Calculated properties

compound & symmetry & system & theory & remark & conduction band minimum below the vacuum level [eV] \\
\hline
SrBaPBr(11-20) slab & No. 160 & 4.5 Å film & PBEsol & - & 1.92 \\
InBiO3(010) slab & No. 33 & 11.3 Å film & HSE06 & - & 2.59 \\
ZrZn2F8(001) slab & No. 12 & 12.8 Å film & optB86b-vdW & - & 3.71 \\
NiO2 & No. 186 & freestanding sheet, 2 layers & r2SCAN+D3(BJ) & - & 7.02 \\
Hf2N2O(100) slab & No. 12 & 17.7 Å film & r2SCAN & - & 2.61 \\
Tl2BeSiTe4(100) slab & No. 121 & 12.5 Å film & HSE06 & - & 4.82 \\
Sr5N2S2(010) slab & No. 12 & 9.7 Å film & r2SCAN & - & 2.04 \\
SrH4N2(110) slab & No. 141 & 9.6 Å film & HSE06 & - & 1.43 \\
ordered Mg0.5Cd0.5Se(010) slab & No. 8 & 6.4 Å film & HISS+SOC & - & 3.41 \\
HgGeSe & P3m1 & (11-20) surface, 7.9 Å film & PBEsol & - & 4.04 \\
Cu3YP2(11-20) slab & No. 164 & 3.9 Å film & HSE06 & - & 3.72 \\
ordered InTe0.5S0.5 & - & selenium-for-sulfur substitution (Se(S)) in a sheet, 1 in 9 & N12 & doubtful & 4.48 \\
CaGeO3(11-20) slab & No. 148 & 7.7 Å film & HSE06 & - & 2.65 \\
AlLiP2S6 & No. 15 & freestanding sheet, 1 layer & r2SCAN+D3(BJ) & - & 3.43 \\
BiSb3Te6 & - & (010)-oriented slab, about 8 Å thick (on the ordered crystal's own axes), with Se for the outermost Te & r2SCAN & - & 4.30 \\
InSiTe3 & No. 162 & freestanding sheet, 1 layer & HSE12s & - & 4.27 \\
ordered In0.75Ga0.25Se & No. 8 & freestanding sheet, 1 layer & rVV10 & doubtful & 4.72 \\
Ca2LaBiO6 & R-3 & (11-20) surface, 12.0 Å film & r2SCAN & - & 3.66 \\
LaLuO3 & P63/mmc & (11-20) surface, 7.6 Å film & WC & doubtful: the pseudopotential, basis or grid may have caused an error & 1.29 \\
ordered Rb0.8K0.2I(001) slab & No. 139 & 18.1 Å film & PBEsol & - & 1.76 \\
Al2InBAs4(11-20) slab & No. 160 & 3.9 Å film & LDA & - & 3.79 \\
BaSbAsO6(11-20) slab & No. 149 & 10.3 Å film & BEEF-vdW & - & 4.64 \\
LiSbO3(11-20) slab & No. 167 & 7.8 Å film & HSE06 & - & 5.71 \\
Sn4HfS9Se & - & neutral sulfur vacancy (V(S)) (site 2 of 9) in a sheet, 30-atom cell & PBEsol & - & 5.24 \\
ZnCaSbH(11-20) slab & No. 166 & 4.3 Å film & TM & - & 3.01 \\
ZnCd2Se3 & - & (110)-oriented slab, about 8 Å thick ({21-30} on the underlying hexagonal axes), with S for the outermost Se & PBEsol & - & 4.17 \\
LaCsTe2(11-20) slab & No. 166 & 14.1 Å film & BEEF-vdW & - & 2.79 \\
ZrHf2S2Se4 & - & neutral hafnium vacancy (V(Hf)) in a sheet, 27-atom cell & HSE06 & doubtful: the cell, or its vacuum, may be too small for this result & 6.10 \\
Hf2Se3(010) slab & No. 11 & 11.0 Å film & r2SCAN & - & 4.23 \\
WCaBa2O6(010) slab & No. 12 & 8.8 Å film & HSE06 & - & 2.51 \\
CuBaSF & - & (100)-oriented slab, about 8 Å thick, with Br for the outermost F & optB86b-vdW & - & 3.27 \\
YSc2N3 & P4/nmm & (001) surface, 13.8 Å film & HLE16 & - & 2.73 \\